Simulation summary

When Ge5Si3 (P3m1) is calculated with PET-OMAD-S (machine-learned potential), the energy of formation is 0.01 eV/atom.

When ScGaAlN3 (P3m1) is calculated with MACE-MPA-0+D3(BJ) (machine-learned potential), the energy of formation is -1.20 eV/atom.